Calculated properties

B2GP-PLYP-D3(BJ)//ωB97X-D3(BJ) predicts that the gas-phase dissociative ionization e⁻ + ZnCl(Me-amd) → ZnCl⁺ + Me-amd + 2 e⁻ (Me-amd: N,N'-dimethylacetamidinato) (remark: not checked against measurements) has a thermodynamic energy threshold E_thr at 0 K of 12.75 eV. B2GP-PLYP-D3(BJ)//ωB97X-D3(BJ) gives the formation of the TiF2⁺/Cl⁻ ion pair in electron collisions with free TiF2Cl molecules (remark: not checked against measurements) a thermodynamic energy threshold E_thr at 0 K of 9.14 eV. PBE0-D3(BJ)//ωB97X-D3(BJ) predicts that the fragmentation of gaseous Te(NH2) into Te⁻ and NH2 upon electron attachment (remark: not checked against measurements) has a thermodynamic energy threshold E_thr at 0 K of 0.35 eV. B2GP-PLYP-D3(BJ)//ωB97X-D3(BJ) predicts that the gas-phase ion-pair process e⁻ + HfCl3(OSiH3) → HfCl3⁺ + SiH3O⁻ + e⁻ (remark: not checked against measurements) has a thermodynamic energy threshold E_thr at 0 K of 10.80 eV. PBE0-D3(BJ)//ωB97X-D3(BJ) gives the gas-phase dissociative ionization e⁻ + NbCl4(NCO) → NbCl4 + NCO⁺ + 2 e⁻ (remark: not checked against measurements) a thermodynamic energy threshold E_thr at 0 K of 14.90 eV. ωB97M-V//ωB97X-D3(BJ) gives the gas-phase reaction e + SnFCl2 → SnFCl + Cl⁺ + 2e (remark: not checked against measurements) a thermodynamic energy threshold E_thr at 0 K of 14.70 eV. PBE0-D3(BJ)//ωB97X-D3(BJ) gives the gas-phase dissociative ionization e⁻ + SiHMe2Cl → SiMe2Cl⁺ + H + 2 e⁻ (remark: not checked against measurements) a thermodynamic energy threshold E_thr at 0 K of 10.51 eV. r²SCAN-D4//ωB97X-D3(BJ) gives electron-impact dissociative attachment of ZnCl(OCH2CF3) gas forming Zn(OCH2CF3) and Cl⁻ (remark: not checked against measurements) a thermodynamic energy threshold E_thr at 0 K of 0.84 eV. r²SCAN-D4//ωB97X-D3(BJ) gives the gas-phase ion-pair formation e⁻ + GaMe(OH) → Ga(OH)⁺ + CH3⁻ + e⁻ (remark: not checked against measurements) a thermodynamic energy threshold E_thr at 0 K of 10.55 eV. CCSD(T)//ωB97X-D3(BJ) predicts that the gas-phase dissociative ionization e⁻ + OsBr3 → OsBr2 + Br⁺ + 2 e⁻ (remark: not checked against measurements) has a thermodynamic energy threshold E_thr at 0 K of 14.16 eV. CCSD(T)//ωB97X-D3(BJ) gives the gas-phase dissociative ionization e⁻ + AcOEt → OEt + CH3CO⁺ + 2 e⁻ (parent molecule: ethyl acetate) (remark: a structure keeps a stray imaginary mode) a thermodynamic energy threshold E_thr at 0 K of 11.18 eV. PBE0-D3(BJ)//ωB97X-D3(BJ) gives the gas-phase DEA channel Ge(SH)4 + e⁻ → Ge(SH)3⁻ + SH (remark: not checked against measurements) a thermodynamic energy threshold E_thr at 0 K of 0.28 eV. PBE0-D3(BJ)//ωB97X-D3(BJ) predicts that the gas-phase dissociative ionization e⁻ + InHEt → InH + C2H5⁺ + 2 e⁻ (remark: not checked against measurements) has a thermodynamic energy threshold E_thr at 0 K of 9.09 eV. PBE0-D3(BJ)//ωB97X-D3(BJ) predicts that the gas-phase ion-pair formation e⁻ + C2HF3 → CHF=CF⁺ + F⁻ + e⁻ (parent molecule: trifluoroethylene) (remark: not checked against measurements; a ground state's spin is unsure) has a thermodynamic energy threshold E_thr at 0 K of 11.99 eV. B2GP-PLYP-D3(BJ)//ωB97X-D3(BJ) gives the gas-phase dissociative ionization e⁻ + Ir(MeCp)(chd) → Ir(chd) + MeCp⁺ + 2 e⁻ (chd: 1,3-cyclohexadiene) (remark: not checked against measurements; a ground state's spin is unsure) a thermodynamic energy threshold E_thr at 0 K of 13.60 eV. B2GP-PLYP-D3(BJ)//ωB97X-D3(BJ) predicts that the gas-phase dissociative ionization e⁻ + BCl3(NHMe2) → BCl2(NHMe2) + Cl⁺ + 2 e⁻ (remark: not checked against measurements) has a thermodynamic energy threshold E_thr at 0 K of 17.80 eV. B2GP-PLYP-D3(BJ)//ωB97X-D3(BJ) predicts that the gas-phase dissociative electron attachment e⁻ + TaCl3(OEt) → TaCl2(OEt)⁻ + Cl (remark: not checked against measurements) has a thermodynamic energy threshold E_thr at 0 K of 3.56 eV. B2GP-PLYP-D3(BJ)//ωB97X-D3(BJ) predicts that the gas-phase ion-pair formation e⁻ + InBr3(SMe2) → InBr3⁻ + Me2S⁺ + e⁻ (remark: not checked against measurements) has a thermodynamic energy threshold E_thr at 0 K of 7.27 eV. r²SCAN-D4//ωB97X-D3(BJ) gives the gas-phase dissociative ionization e⁻ + ZrF4(CO) → ZrF3(CO) + F⁺ + 2 e⁻ (remark: not checked against measurements) a thermodynamic energy threshold E_thr at 0 K of 23.72 eV. CCSD(T)//ωB97X-D3(BJ) gives the gas-phase dissociative ionization e⁻ + MgCpBr → MgBr + Cp⁺ + 2 e⁻ (remark: not checked against measurements) a thermodynamic energy threshold E_thr at 0 K of 12.05 eV. B2GP-PLYP-D3(BJ)//ωB97X-D3(BJ) gives the gas-phase reaction e + MnOCl → MnO + Cl⁺ + 2e (remark: not checked against measurements) a thermodynamic energy threshold E_thr at 0 K of 16.85 eV. ωB97M-V//ωB97X-D3(BJ) predicts that the gas-phase dissociative electron attachment e⁻ + GeMe3(SMe) → GeMe2(SMe) + CH3⁻ (remark: not checked against measurements) has a thermodynamic energy threshold E_thr at 0 K of 3.27 eV. r²SCAN-D4//ωB97X-D3(BJ) gives the gas-phase dissociative ionization e⁻ + SeOF2 → SeF2⁺ + O + 2 e⁻ (remark: not checked against measurements) a thermodynamic energy threshold E_thr at 0 K of 14.44 eV. r²SCAN-D4//ωB97X-D3(BJ) predicts that the gas-phase dissociative electron attachment e⁻ + TaCl(OMe) → TaCl⁻ + OCH3 (remark: not checked against measurements; a ground state's spin is unsure) has a thermodynamic energy threshold E_thr at 0 K of 4.30 eV.